{"formula": "m-zirconium(IV) oxide", "case": "Si_{Zr}–Si_{Zr} pair, charge -1, spin 1/2, about C1 symmetry, nucleus: Zr with 7 O at 2.03 to 2.31 Å, 5.79 Å from the atom with the most spin", "xc": "PBEsol on HSE06 geometries", "remark": "hardly checked against measurements for such a metal; this charge is never the stable one; much of the isotropic part may be the PAW potential's error; the isotropic part is numerically unsure by about 3 MHz; the orbital term is left out, and may be large; the isotropic part lacks core polarization", "⁹¹Zr Fermi contact term A_iso [MHz]": -8.63}